First-principles data

* Cs<sub>2</sub>Pu<sub>3</sub>O<sub>6</sub> (C2/m): r2SCAN+U O 2p orbital occupancy per atom 4.8, O 2p-band center vs. VBM (occupied states) -3.89 eV
* CaRh<sub>2</sub>GeSi (P4/nmm): r2SCAN average QTAIM atomic volume of Ca 12.9 Å³, average QTAIM atomic volume of Rh 21.2 Å³, average QTAIM atomic volume of Ge 16.6 Å³, average QTAIM atomic volume of Si 13.8 Å³
* LaYCuSi3 (Fmmm): r2SCAN bulk modulus B<sub>0</sub> 100 GPa
* W<sub>2</sub>MoTe<sub>2</sub>Se<sub>4</sub> (P3m1): r2SCAN+rVV10 hydrostatic pressure coefficient of the energy gap 15.4 meV/GPa, calculated volumetric deformation potential of the energy gap -0.52 eV, calculated rate of change of the minimum vertical gap with the natural logarithm of volume -1.72 eV, bulk modulus under hydrostatic loading 33.7 GPa